PBEsol predicts that Al2BP2As [P3m1, No. 156] has a bulk modulus of 94 GPa. MACE-MPA-0 (machine-learned potential) gives BaNiSn2Ge [I4mm, No. 107] a bulk modulus of 59 GPa. PET-OMat-S+D3(BJ) (machine-learned potential) gives Al3As2Sb [I-4m2, No. 119] a bulk modulus of 66 GPa. PBEsol predicts that Ti3AlCo4 [Im-3m] has a bulk modulus of 185 GPa. HSE06 gives NiAuAl2 [P3m1] a bulk modulus of 119 GPa. PBEsol gives MgH2 [Fm-3m] a bulk modulus of 62 GPa. Experiment gives MgH2 (distorted CaF2 type) a bulk modulus of 47.4 GPa. PET-OMat-S (machine-learned potential) gives Al2SnTe [I-42d, No. 122] a bulk modulus of 39 GPa. PET-OMat-S (machine-learned potential) gives Zr2Co2BiSb [P-4m2, No. 115] (1/1 superlattice) a bulk modulus of 116 GPa. PET-OMat-S (machine-learned potential) predicts that WPt8 [I4/mmm, No. 139] has a bulk modulus of 253 GPa. MACE-MPA-0 (machine-learned potential) gives Co3Ga2Ge [Cmmm, No. 65] a bulk modulus of 181 GPa. HSE06 predicts that CaMg5P4 [P-3m1, No. 164] has a bulk modulus of 63 GPa. r2SCAN predicts that CsAgH3 [I4/mmm, No. 139] has a bulk modulus of 13 GPa. PET-MAD-S 1.6+D3(BJ) (machine-learned potential) predicts that CsSrTlCl6 [P312, No. 149] has a bulk modulus of 13 GPa. HSE06 gives ordered Hf2In0.5Al0.5 [P-6m2, No. 187] a bulk modulus of 115 GPa. PET-OMat-S (machine-learned potential) predicts that ScAl4Sb3P2 [P1, No. 1] has a bulk modulus of 55 GPa. PET-MAD-S 1.6 (machine-learned potential) gives TlInS [Cmcm] a bulk modulus of 29 GPa. PET-OMAD-S (machine-learned potential) predicts that ReOs [Pmma, No. 51] has a bulk modulus of 361 GPa. PBEsol predicts that Ti2HgI2Br2 [C2/m, No. 12] has a bulk modulus of 15 GPa. PBEsol predicts that PdAuSb2 [P-3m1, No. 164] has a bulk modulus of 107 GPa. PBEsol gives LaYTe2F2 [P2/m, No. 10] a bulk modulus of 55 GPa. SevenNet-l3i5 (machine-learned potential) predicts that NaLi2F3 [Immm, No. 71] has a bulk modulus of 50 GPa. HSE06 predicts that Y2Si3Al3 [Pmmm, No. 47] has a bulk modulus of 82 GPa. PBEsol gives RbTlIn2Cl4 [P2/m, No. 10] a bulk modulus of 22 GPa. MACE-MPA-0 (machine-learned potential) gives In5GaAl2O12 [P1] a bulk modulus of 158 GPa.